Computed values

Task: estimate the HSE06 hybrid DFT result for monoclinic GaInZnP$_{4}$H$_{4}$ [Pc].
Answer: average volume per atom 18 Å³ per atom

Q: What does r2SCAN meta-GGA give for orthorhombic CrO$_{2}$ [Pbca]?
A: The net spin moment is 0.7 μB per atom.
In the lab, CrO2 (rutile, P42/mnm) shows a saturation moment per atom of 0.667 μB.

Q: What does r2SCAN meta-GGA give for orthorhombic La$_{4}$SrO$_{6}$ [Cmcm]?
A: The crystal density is 6.45 g/cm3, the cohesive energy is 6.39 eV/atom and the DOS at the Fermi level is 0.206 per eV per atom.

Task: estimate the r2SCAN meta-GGA result for Ca2ZrO4 [Pbca].
Answer: average volume per atom 14 Å³ per atom

Task: estimate the r2SCAN meta-GGA result for orthorhombic BiY$_{2}$O$_{2}$ [Cmce].
Answer: net spin moment 0.0 μB per atom

Q: What does r2SCAN+U ΔSCF, scaled to measurement give for SrYAl3O7 [Cmm2]?
A: The estimated energy of the first Ce³⁺ 4f–5d absorption band is 3.36 eV.

Q: What does r2SCAN meta-GGA give for orthorhombic Ga$_{3}$RbO$_{5}$ [Pbcm]?
A: The crystal density is 5.70 g/cm3, the E$_{compound}$ − E$_{competing}$ phases is 17 meV atom⁻¹ and the cohesive energy is 4.65 eV/atom.

Task: estimate the a learned potential (on structures that it relaxed and DFT didn't) result for monoclinic Ca$_{5}$H$_{2}$Si$_{2}$O$_{8}$ [P2$_{1}$/c] (ion: Cu, by: interstitial, directions: 1).
Answer: copper interstitial migration energy along the most favorable pathway (machine-learning potential) 1.92 eV

Task: estimate the GGA-PBEsol result for trigonal Pt$_{8}$Na [P$\bar{3}$m1].
Answer: average volume per atom 15 Å³ per atom

Q: What does r2SCAN+rVV10 give for rhombohedral W$_{4}$Ba$_{5}$O$_{15}$ [R$\bar{3}$m]?
A: The shear modulus is 44 GPa and the elastic modulus (E) is 116 GPa.

Task: estimate the r2SCAN+rVV10 result for La3CoC4 [C2/m].
Answer: average volume per atom 17 Å³ per atom

Task: estimate the r2SCAN meta-GGA result for orthorhombic AlFeTa [Cmcm].
Answer: crystal density 10.18 g/cm3, E$_{compound}$ − E$_{competing}$ phases 7 meV atom⁻¹, cohesive energy 5.71 eV/atom and DOS at the Fermi level 0.59 per eV per atom

Q: What does r2SCAN meta-GGA give for the (001) surface of Mg4Ag3Tl [P4/mmm]?
A: The surface formation energy is 0.6 J m⁻².

Task: estimate the r2SCAN meta-GGA result for YCo [Pm-3m].
Answer: crystal density 6.30 g/cm3, E$_{compound}$ − E$_{competing}$ phases 26 meV atom⁻¹, cohesive energy 4.51 eV/atom and DOS at the Fermi level 0.42 per eV per atom

Q: What does r2SCAN+rVV10 give for triclinic Sn$_{2}$Mg$_{25}$As$_{14}$ [P1]?
A: The ΔE$_{f}$ is -0.7 eV/atom.

Q: What does r2SCAN+rVV10 give for the (01$\bar{1}$2) rhombohedral Zr$_{6}$SiBr$_{12}$ surface [R$\bar{3}$]?
A: The surface formation energy is 0.3 J m⁻².